Computed values

r²SCAN run on chalcopyrite ZnSiAs2 (I-42d) (remark: signs depend on the cell's orientation) finished: ionic part of the EO coefficient r63 = 0.38 pm/V, ionic part of the EO coefficient r41 = 0.44 pm/V
r²SCAN run on AlNbO4 (Pnc2) (remark: signs depend on the cell's orientation) finished: ionic part of the EO coefficient r33 = 4.60 pm/V, ionic part of the EO coefficient r51 = 3.07 pm/V, ionic part of the EO coefficient r42 = 2.17 pm/V, ionic part of the EO coefficient r13 = 1.48 pm/V, ionic part of the EO coefficient r23 = 1.61 pm/V